DFT results

We ran DFT-r2SCAN on BaRhN (P42/mmc) and found that its mean Bader atomic volume of barium is 24.5 Å^3, its mean Bader atomic volume of rhodium is 24.4 Å^3 and its mean Bader atomic volume of nitrogen is 12.9 Å^3. When MgTiRh (No. 129) is calculated with DFT-r2SCAN, the absorption cross section per particle volume (C_abs/V) for a small sphere immersed in water, 400 to 700 nm is 14 μm²/μm³ and the absorption cross section per particle volume (C_abs/V) for a small sphere immersed in water, 700 to 1350 nm is 3.8 μm²/μm³.